First-principles data

At the r2SCAN+U level, triclinic Li4Mn3SbP4O16 (No. 1) shows a ΔH_f of -2.38 eV/atom.
According to r2SCAN+U, cubic Ni2CsF6 (No. 227) has a ħω_p of 1.66 eV, a root mean square (RMS) electron velocity on the Fermi surface of 3.03 ×10⁵ m/s, a ρλ of 59.8 ×10⁻¹⁶ Ω m² and a spin polarization of the current of 100 %.
At the r2SCAN+U shifted to the HSE06 gap level, triclinic Co3Cu3Te2O16 (No. 1) shows a refractive index at 589 nm for light polarized at 17° to a of 2.94, a principal refractive index at 589 nm (29° from b) of 2.73 and a n(589 nm) at 54° from c of 2.99.
At the r²SCAN level, rhombohedral HfCaAs2 (No. 166) shows an ε_2^inter(0.5 eV) of 2.0, an ε_2^inter(0.75 eV) of 0.38, an ε_2^inter(1 eV) of 1.0, an ε_2^inter(1.25 eV) of 16, an ε_2^inter(1.5 eV) of 20 and an ε_2^inter(2 eV) of 17.
At the r²SCAN level, KVO2(HPO4) (Pbca) shows an elastic constant C44 of 12.6 GPa, an elastic constant C55 of 12.6 GPa and an elastic constant C66 of 12.9 GPa.
According to r²SCAN, CaPtAl2 (R3m) has an electronic density of states at the Fermi level N(E_F) of 0.39 per eV per atom.
According to r2SCAN+rVV10, monoclinic AlPtTe4 (No. 12) has an elastic constant C44 of 22.9 GPa, an elastic constant C55 of 20.1 GPa, an elastic constant C66 of 29.8 GPa, an elastic constant C15 of -2.2 GPa, an elastic constant C25 of -9.3 GPa and an elastic constant C35 of -22.7 GPa.
At the r2SCAN+rVV10 shifted to the HSE06 gap level, monoclinic InHg2F8 (No. 12) shows a calculated absorption edge offset above E_g of 0.01 eV, a photon energy hν at the 10 per micron onset of direct absorption of 0.85 eV, an α at 589 nm (direct transitions only) of 4.6 per μm and a theoretical maximum power conversion efficiency of a 0.5 μm thick solar cell from direct absorption of 26.0 %.
According to r²SCAN, SrCrThN4 (P21/m) has an electron effective mass m_e* along the b direction of 1.2 m0, an electron mass parallel to the c-axis of 1.2 m0 and an effective electron mass along a* of 12 m0.
According to HSE06, cubic TaCuBa2O6 (No. 225) has a calculated E_gap of 2.00 eV.
According to r²SCAN, orthorhombic Ag2Pd3Mg (No. 65) has a lightness (L*) of 82, an a* of 0.00, a CIELAB b* of 5 and a metric chroma C*_ab of 5.
At the r2SCAN+rVV10 level, tetragonal YSbOSe2 (No. 129) shows an ε_2^inter(0.5 eV) of 27, an ε_2^inter(0.75 eV) of 27, an ε_2^inter(1 eV) of 39, an ε_2^inter(1.25 eV) of 50, an ε_2^inter(1.5 eV) of 16 and an ε_2^inter(2 eV) of 6.4.